{"formula": "N_O in a-InGaZnO4 (cooling rate 3 K/ps)", "case": "O site, pre-defect bonds 1.84/1.86 Å to Ga and 2.20 Å to In, EF = EC, vs. ½N2 and ½O2", "xc": "r2SCAN", "remark": "a learned potential made the glass; not checked against measurements, and a related check on crystals missed; one site in one model", "formation energy of the defect in the -1 charge state [eV]": 3.60}
{"formula": "the reaction TaBr5* + H* → TaBr4* + HBr* on Si-terminated TaSi2(10-12)", "xc": "RPBE//rev-vdW-DF2", "remark": "the barrier may be far too high, as the path may not begin at the reactant's lowest pose", "ΔE‡ from the separately adsorbed reactants [eV]": 1.29}
{"formula": "Zr5ZnSb3", "sg": "P63/mcm, No. 193", "case": "crystal structure from r2SCAN", "xc": "PBEsol + Boltzmann transport with a constant mean free path", "remark": "the same calculation in r2SCAN missed its lab check", "Hall carrier density at 295 K from the absolute value of the average Hall coefficient [×10²² cm⁻³]": 2.62, "Hall mobility μH at 295 K per nanometer of mean free path [cm²/Vs]": 0.906}
{"formula": "amorphous Al2O3 surface bearing 7.2 OH groups per nm²", "case": "reaction O-H* + MoO2Cl2 → O-MoO2Cl* + HCl at a full inhibitor layer of ethanethiol (bound by EtSH + OH* → C2H5S* + H2O; 4.5 per nm²), simulation cell cross-section 1.11 nm²", "xc": "optB88-vdW//r2SCAN+rVV10", "remark": "not checked against measurements; one patch of a glass that a learned potential made; the separated products may be too high; the slab has a lower form", "ΔE, separated reactants → separated products [eV]": 0.10}
{"formula": "loss of one H atom from adsorbed CH3CH2CH2CH3 to the Co/Si-terminated CoSi(100) surface, leaving CH3CH2CH2CH2* and H*", "xc": "rev-vdW-DF2", "remark": "not checked against measurements", "reaction energy at infinite separation of the adsorbed species [eV]": 0.08}
{"formula": "Cu-for-S substitution in a freestanding 2H-phase MoS2 monolayer", "xc": "r2SCAN+rVV10", "remark": "a lower bound, as the guest's own compounds aren't counted; not checked against measurements", "formation energy in charge state 0, Mo-rich conditions, with Cu in equilibrium with fcc Cu [eV]": 2.41, "formation energy in charge state 0, S-rich conditions, with Cu in equilibrium with fcc Cu [eV]": 3.80}
{"formula": "Al_5 cluster on Si(111):H with each top-layer Si atom bonded to one H", "case": "lowest-energy 3D or upright configuration", "xc": "r2SCAN+rVV10", "remark": "the heaped form may be barely stable, or a saddle", "shortest intracluster Al–Al distance [Å]": 2.50, "shortest bond length to surface H [Å]": 2.01, "Hirshfeld-partitioned net spin moment on the supported cluster [Bohr magnetons]": 0.8, "adhesion energy of the cluster to the support, without cluster relaxation energy (positive = attractive) [eV]": 0.80}
{"formula": "Ruddlesden-Popper Ba3Zr2O7", "case": "stress-free, space group Cmcm, the ideal Ruddlesden-Popper cell's axes a ≤ b", "xc": "PBEsol", "remark": "the same calculation in PBEsol on the r2SCAN+rVV10 structure missed its lab check; functionals give different space groups", "high-frequency dielectric constant along a": 4.67, "high-frequency relative permittivity ε∞ in the b direction": 4.67, "optical dielectric constant along the c axis": 4.73}
{"formula": "the reaction Ni(dmap)2(g) + 2 SiH3Cl(g) → NiSi(s) + 2 CH3N(CH3)CH2C(CH3)O(g) + SiCl2(g) + 4 H2(g)", "case": "dmap: 1-dimethylamino-2-propoxide", "xc": "RPBE//rev-vdW-DF2", "remark": "this method missed its lab check, putting depositions too far uphill", "ΔE_elec of reaction [eV]": 0.51, "reaction free energy ΔG(T = 200 °C, pi = 1 bar for each gas) [eV]": -2.94, "reaction free energy ΔG(T = 300 °C, pi = 1 bar for each gas) [eV]": -3.56, "reaction free energy ΔG(T = 400 °C, pi = 1 bar for each gas) [eV]": -4.18}
{"formula": "β-Si3N4(0001) with 6.0 NH2 and 6.0 NH per nm²", "case": "Hf atom (in C2H11AlHfN3; bonded to 3 N, and to 4 N of the surface) of the adsorbed product of the step Hf-N-H* + AlMe3 → Hf-N-AlMe2* + CH4 (earlier: HfCl4 binds at N-H and loses Cl as HCl, then NH3 replaces the grafted group's Cl with NH2, releasing HCl (three times)), coverage 0.67 per nm²", "xc": "PBEsol ΔSCF on r2SCAN+rVV10 geometries", "remark": "not checked against measurements; the product may have lower forms; less sure for a transition metal in a compound", "EB(Hf 4f7/2) − EB(Hf 4f7/2 of Hf bonded to 4 Cl in gas-phase HfCl4) [eV]": -5.11}
{"formula": "monoclinic hafnium oxide", "case": "iron incorporated on the hafnium sublattice, q = +1, S = 5/2, approximately C1 symmetry", "xc": "HSE06", "net spin magnetization summed over all Fe sites [electrons]": 3.70, "net spin magnetization summed over all Hf sites [electrons]": 0.00, "net spin magnetization summed over all O sites [electrons]": 1.30}
{"formula": "diamond-cubic germanium", "sg": "Fd-3m, No. 227", "case": "pair made of the vacancy and an interstitial fluorine atom, net magnetization 0 μB (q = +1), 1 μB (q = 0)", "xc": "DD-r2SCAN", "remark": "the carrier changes its orbital on the way; such barriers missed their lab check, and real ones can be far lower", "Eb (Marcus), electron capture, q = +1 [eV]": 0.72, "classical activation energy for hole capture at charge 0, from the CC diagram [eV]": 0.04, "Marcus barrier height for hole trapping at the defect with charge 0 [eV]": 0.03}
{"formula": "alpha-tellurium dioxide", "sg": "P41212, No. 92", "case": "zinc incorporated on the tellurium sublattice", "xc": "DD-RSH-CAM", "remark": "the host's gap may be too wide", "(0/2−) transition level above the valence band [eV]": 1.54, "(0/2−) transition level below the conduction band [eV]": 3.39}
{"formula": "HCN adsorbed on Co/Si-terminated CoSi2(110)", "xc": "detailed balance with unit sticking on optB88-vdW//rev-vdW-DF2", "remark": "the same calculation in rev-vdW-DF2 missed its lab check on binding energies", "log10(k_des/s⁻¹) at 200 °C": 3.0, "log10(k_des/s⁻¹) at 300 °C": 5.4, "log10(k_des/s⁻¹) at 400 °C": 7.1}
{"formula": "neutral Mg atom interacting with a neutral Ta atom in vacuum", "case": "pair energy minus the sum of the isolated-atom energies, lowest state found", "xc": "scalar-relativistic MP2", "remark": "not checked against measurements", "potential energy of interaction with the atoms 0.6 Å apart [eV]": 687.3, "potential energy of interaction with the atoms 0.7 Å apart [eV]": 397.1, "potential energy of interaction with the atoms 0.8 Å apart [eV]": 245.8}
{"formula": "parallel-stacked bilayer InSe halfway between the AbbA BccB and AbbA CaaC stackings", "case": "site order bottom to top, uppercase = anion, symmetric double-gate doping, Tel = 300 K, fixed ions", "xc": "r2SCAN+rVV10", "remark": "not checked against measurements", "electronic free energy relative to AbbA BccB stacking with 3×10¹³ holes per cm² [meV per unit cell]": 19.14, "electronic free energy relative to AbbA BccB stacking with 1×10¹³ holes per cm² [meV per unit cell]": 19.05, "electronic free energy relative to AbbA BccB stacking with 0.3×10¹³ holes per cm² [meV per unit cell]": 18.92, "electronic free energy relative to AbbA BccB stacking with no carriers [meV per unit cell]": 18.86, "electronic free energy relative to AbbA BccB stacking with 0.3×10¹³ electrons per cm² [meV per unit cell]": 18.88, "electronic free energy relative to AbbA BccB stacking with 1×10¹³ electrons per cm² [meV per unit cell]": 18.88}